| formula | space group | method | result | measured |
|---|---|---|---|---|
| Gd3SbO7 | Cmcm | r²SCAN | mass density 7.77 g/cm^3; energy above the convex hull of competing phases -62 meV atom⁻¹; cohesive energy Ec 6.29 eV per atom | - |
| Mn2Co3IrSi2 | P-4m2 | r²SCAN | mass density 9.55 g/cm^3; energy above the convex hull of competing phases 8 meV atom⁻¹; cohesive energy Ec 5.16 eV per atom; D(EF) 0.25 per eV per atom | - |
| Ca6NiAu5 | P4/mmm | r²SCAN | mass density 7.79 g/cm^3; energy above the convex hull of competing phases 88 meV atom⁻¹; cohesive energy Ec 3.51 eV per atom; D(EF) 0.63 per eV per atom | - |
| YGe6Te2 | R-3m | r²SCAN | mass density 5.29 g/cm^3; energy above the convex hull of competing phases 80 meV atom⁻¹; cohesive energy Ec 3.95 eV per atom; D(EF) 0.09 per eV per atom | - |
| BaBi2S4 | C2/c | r²SCAN | mass density 4.70 g/cm^3; energy above the convex hull of competing phases 112 meV atom⁻¹; cohesive energy Ec 3.58 eV per atom | - |
| IrO2 | P42/mnm | r²SCAN | mass density 11.70 g/cm^3; energy above the convex hull of competing phases -246 meV atom⁻¹; cohesive energy Ec 5.22 eV per atom; D(EF) 0.47 per eV per atom | density 11.7 g/cm³ (tetragonal, 298 K), cohesive energy 4.6736 eV per atom (tetragonal, 0 K) |
| Cs2AgAu2 | Cmce | r²SCAN+rVV10 | mass density 8.15 g/cm^3; cohesive energy Ec 2.65 eV per atom; D(EF) 0.357 per eV per atom | - |
| Hf4CN3 | Pm-3m | r²SCAN | mass density 13.50 g/cm^3; energy above the convex hull of competing phases 13 meV atom⁻¹; cohesive energy Ec 7.66 eV per atom; D(EF) 0.26 per eV per atom | - |